According to r2SCAN+U shifted to the HSE06 gap, Mn₃(AsO₄)₂ [P2₁/c, monoclinic] has a long-wavelength index of refraction of 1.79, a clamped-ion dielectric permittivity ε(∞) of 3.22, a refractive index n (λ = 589 nm) of 1.82, a long-wavelength birefringence of 0.026, a birefringence at a wavelength of 589 nm of 0.025 and a ν_d of 37.